DFT results

At the HSE06 hybrid DFT level, Mn substituting for Cu in Ni2CuIn2 (P-3m1) (1 in 6) shows an electronic DOS in a window of about ±0.4 eV centered on the Fermi energy of 0.363 states/eV per atom, a spin polarization around the Fermi energy of -2.07 %, a net magnetic moment of the simulation cell (spin only) of 4.683 Bohr magnetons and a maximum site-projected spin moment of 4.289 Bohr magnetons. According to HSE06 hybrid DFT, lead at the gallium position (Pb_Ga) in orthorhombic Ga1 In3 Te4 (Cmmm) (site fraction 1/4) has an electronic DOS in a window of about ±0.4 eV centered on the Fermi energy of 0.373 states/eV per atom. At the HSE06 hybrid DFT level, a neutral vacancy on the rhodium sublattice (V_Rh) (site 1 of 3) in tetragonal Ag1 Rh4 Sn3 Sr2 (P-4m2) (supercell of 30 atoms) shows an electronic DOS in a window of about ±0.4 eV centered on the Fermi energy of 0.389 states/eV per atom. At the DFT (PBEsol) level, a neutral vacancy on the nickel sublattice (V_Ni) (next to 3 As and 2 O) in triclinic As1 Ni1 O2 (P1) (supercell of 32 atoms) (remark: not the ground state; doubtful: the moment doesn't fit the electron count, so bands are partly filled on this k-mesh) shows an electronic DOS in a window of about ±0.4 eV centered on the Fermi energy of 0.386 states/eV per atom, a spin polarization around the Fermi energy of -19.87 %, a net magnetic moment of the simulation cell (spin only) of 3.87 Bohr magnetons and a maximum site-projected spin moment of 1.111 Bohr magnetons. At the vdW-DF-cx level, rhenium at the chromium position (Re_Cr) in C11b Cr2Al (I4/mmm) (site fraction 1/18) shows an electronic DOS in a window of about ±0.4 eV centered on the Fermi energy of 0.754 states/eV per atom. According to DFT (PBEsol), tetragonal Hf1 Pd2 Ti3 (P4mm) has an electronic DOS in a window of about ±0.4 eV centered on the Fermi energy of 0.751 states/eV per atom. According to r2SCAN+D3(BJ)-ATM, lanthanum at the barium position (La_Ba) in orthorhombic Ba1 Ga6 Mg2 (Immm) (site fraction 1/4) has an electronic DOS in a window of about ±0.4 eV centered on the Fermi energy of 0.293 states/eV per atom. According to HSE06 hybrid DFT, tetragonal Ni2 Pd1 Si3 (P4mm) has an electronic DOS in a window of about ±0.4 eV centered on the Fermi energy of 0.231 states/eV per atom.